Computed values

r2SCAN meta-GGA gives P in place of Ge or Si at the interface of C49-TiSi2(010) on Si0.5Ge0.5(001) (1.62×10¹⁴ per cm²) (remark: an idealized interface; this method failed its lab check) an energy difference between X_Si in bulk C49-TiSi₂ and the impurity at the main interface site (bulk minus interface) of 1.08 eV.

r2SCAN+rVV10 predicts that Au(111) on an Y₂Si₂O₇(110) substrate has an interfacial separation of 2.42 Å.

r2SCAN+rVV10 with HSE06 band edges gives 1L-SnS on an AuAl₂(111) electrode (remark: the sheet didn't stay whole; this method failed a lab check: a barrier's change between two contacts, against spectra) an electron Schottky barrier of 0.841 eV and a hole Schottky barrier of 1.297 eV.

r2SCAN+rVV10 predicts that 1L-PbI₂ on a Rh(110) electrode (remark: the sheet didn't stay whole) has an ideal work of separation (unrelaxed) of 1.795 J/m², an interfacial spacing of 2.082 Å, a contact work function of 4.606 eV and a VL shift on addition of the two-dimensional layer of 0.124 eV.

r2SCAN+rVV10 with HSE06 band edges predicts that I-4 Ni3P(110) on R-3m RbHoS2(10-14) (remark: this method failed a lab check: a barrier's change between two metals on one substrate; 4f levels left out) has an electron Schottky barrier of 1.19 eV and a hole Schottky barrier of 1.96 eV.

r2SCAN with HSE06 band edges predicts that PdIn on an AlN(10-10) substrate (remark: this method failed its lab check) has an electron Schottky barrier of 3.02 eV and a hole Schottky barrier of 2.59 eV.

r2SCAN+rVV10 gives Fd-3m La2Hf2O7(110) on Fd-3m Si(110) a work of separation per unit area of 1.24 J/m², a shortest film–substrate distance of 1.70 Å and an interface dipole barrier of -1.95 eV.

r2SCAN+rVV10 with HSE06 band edges gives InTe(100) deposited on Zr₂N₂S(0001) (remark: this method failed a lab check: a barrier's change between two metals on one substrate) an electron Schottky barrier of 0.24 eV and a hole Schottky barrier of 1.19 eV.

r2SCAN+rVV10 predicts that Pm-3m LaAlO3(110), distorted by relaxation, on Pm-3m RuAl(110) (remark: an idealized interface; this method failed its lab check) has a static (relaxed-ion) inverse interfacial capacitance of 0.4 m²/F and an added EOT (electronic + ionic response) of 0.1 Å.

r2SCAN+rVV10 with HSE06 band edges predicts that cubic BN(110) with a LiCoO₂(10-14) overlayer has a valence band offset (LiCoO₂ relative to BN) of 0.15 eV and a conduction band offset (LiCoO₂ relative to BN) of -1.39 eV.

r2SCAN with HSE06 band edges predicts that PdTe2 on GaN(000-1) (remark: this method failed its lab check) has an electron Schottky barrier of 2.05 eV and a hole Schottky barrier of 1.10 eV.

r2SCAN+rVV10 with HSE06 band edges predicts that MgSe(100) with a MgO(100) overlayer has a valence band offset (MgO relative to MgSe) of -1.57 eV and a conduction band offset (MgO relative to MgSe) of 2.58 eV.

r2SCAN+rVV10 predicts that Pna21 ZnGeN2(010) on Cm InGa3N4(010) [wurtzite (11-20)] has a work of separation per unit area of 3.75 J/m², a shortest film–substrate distance of 1.88 Å and an interface dipole barrier of 0.38 eV.

r2SCAN with HSE06 band edges predicts that ScPd₃ on an AlN(000-1) substrate (remark: this method failed its lab check) has an electron Schottky barrier of 2.31 eV and a hole Schottky barrier of 3.30 eV.

r2SCAN+rVV10 gives RuAl(110) on a TiC(001) substrate an interface separation energy of 3.36 J/m², a metal–substrate work of adhesion W_a (not exceeding 2σ_metal) of 3.36 J/m², a contact angle θ of 76 deg and an interfacial separation of 1.65 Å.

r2SCAN+rVV10 predicts that Nb₄N₅(100)/YVO₄(100) (remark: this method failed a lab check: work of separation) has a work of separation per unit area of 1.39 J/m².